Computed values

* H abstraction from N2H4* to give NH2NH* and H* on Mo(110) bearing 1.7 PhEt per nm², 1.75 nm² cell, PhEt: ethylbenzene: harmonic transition-state theory on RPBE//rev-vdW-DF2 (remark: the search may have missed a lower arrangement of the layer; any barrier to entering the layer is left out) log10 of the reactive sticking probability at 300 °C, assuming no blocking by the layer -4.1
* the reaction [CH3][N]1[SiH]2[N]([CH3])[C]12[CH3]* → cyclo[C(CH3)(NCH3)N(CH3)SiH]* on Ir(111): harmonic transition-state theory on RPBE//rev-vdW-DF2 (remark: it probably has a faster way to split; further bonds break past the saddle) log10 of the reactive sticking probability at 300 °C 0.0
* reaction (CH3)2NNH2* → N(CH3)2* + NH2* on Ru(0001) precovered with 1.9 (EtCp) per nm², 1.59 nm² cell: harmonic transition-state theory on rev-vdW-DF2 (remark: this method missed its lab check on clean surfaces' barriers; any barrier to entering the layer is left out; may be too fast, as any rise to the separated fragments isn't counted) log10 of the reactive sticking probability at 300 °C, assuming no blocking by the layer 0.0
* dissociation of adsorbed C2H2 into 2 adsorbed CH on Rh(111) with 6.0 preadsorbed CO per nm², 1.01 nm² cell: harmonic transition-state theory on r2SCAN+rVV10//rev-vdW-DF2 (remark: the same calculation in rev-vdW-DF2 missed its lab check on clean surfaces' barriers; any barrier to entering the layer is left out; the slab's lower magnetic state isn't used) log10 of the reactive sticking probability at 300 °C, assuming no blocking by the layer 0.0
* the reaction HCl* → Cl* + H* on Si-terminated tetragonal MoSi2(112) precovered with 9.7 N per nm², 1.24 nm² cell: harmonic transition-state theory on r2SCAN+rVV10//rev-vdW-DF2 (remark: the same calculation in rev-vdW-DF2 missed its lab check on clean surfaces' barriers; the layer has a lower arrangement that the search missed; the barrier may be too high, as the path starts above the reactants' lowest state; the surface itself rearranges; may include a further rebuilding of the surface) log10 of the reactive sticking probability at 300 °C, assuming no blocking by the layer -3.3
* reaction Cu(acac)2* → Cu(CH3C(O)CHC(CH2)O)(acac)* + H* on Al-terminated θ-CuAl2(001) precovered with 5.5 CH3 per nm², 1.83 nm² cell, acac: acetylacetonate: harmonic transition-state theory on optB88-vdW//rev-vdW-DF2 (remark: the same calculation in rev-vdW-DF2 missed its lab check on clean surfaces' barriers; the surface itself rearranges; the layer rearranges into a higher form than its reference, and a lower one may exist; may be too fast, as any rise to the separated fragments isn't counted) log10 of the reactive sticking probability at 300 °C, assuming no blocking by the layer 0.0